DFT results

At the r²SCAN level, La3O2Se2 (space group C2/m) shows a per-atom electron population of the occupied Se(4p) states of 4.6 and a Se 4p-band center vs. E_F (occupied states) of -4.03 eV. At the r²SCAN level, NaSrBO3 (space group P21/c) shows a band-gap shift per unit pressure of 63.0 meV/GPa, a calculated change in band gap per unit volumetric strain of -4.96 eV, a calculated direct band gap deformation potential ∂E_g,dir/∂ln V of -4.97 eV and a hydrostatic bulk modulus of 78.8 GPa. According to r²SCAN, Yb3Cu4Ge4 (space group Immm) has a density of states at the Fermi level with spin-orbit coupling of 1.62 per eV per atom. At the r²SCAN + spin-orbit coupling level, KCe(CO3)(PO4) (space group P21) shows a hole-band spin splitting of 0.00 meV, a conduction-electron spin splitting of 14 meV and a SOC-induced spin-splitting parameter α (conduction band) of 0.06 eV Å. According to r²SCAN+U, Ca2W3O8 (space group Cm) has a C46 of 8.6 GPa. According to r²SCAN+rVV10, C11H4Cl2F3N5O3S4 (space group P-1) has a per-atom electron population of the occupied C(2p) states of 2.3, a normalized first moment of the occupied C 2p projected density of states about the VBM of -6.59 eV, a per-atom electron population of the occupied H(1s) states of 0.6, a normalized first moment of the occupied H 1s projected density of states about the VBM of -6.08 eV, a per-atom electron population of the occupied O(2p) states of 4.9 and a normalized first moment of the occupied O 2p projected density of states about the VBM of -3.59 eV. At the r²SCAN+rVV10 level, KCdRuCl6 (space group P312) shows a size of the Cl NMR quadrupolar coupling C_Q of 26.6 MHz and a maximum chlorine nuclear quadrupole resonance (NQR) frequency of 14.7 MHz. According to r²SCAN + spin-orbit coupling, RbLiMgBr4 (space group P21/m) has a hole-band spin splitting of 0.00 meV, a coefficient α of the SOC-induced valence-band spin splitting of 0.00 eV Å, a conduction-electron spin splitting of 0.00 meV and a SOC-induced spin-splitting parameter α (conduction band) of 0.00 eV Å.